Calculations on the (001) surface of MnNi5Zn6 [Immm] (16.9 Å film) with HISS yield a total magnetic moment per atom of 0.32 Bohr magnetons per atom.
Calculations on the (110) face of ReTl2Cl2Br4 [C2/m, monoclinic] (d_slab = 11.5 Å) with DFT-PBEsol (remark: not the ground state) yield a specific surface energy of 0.05 J m-2.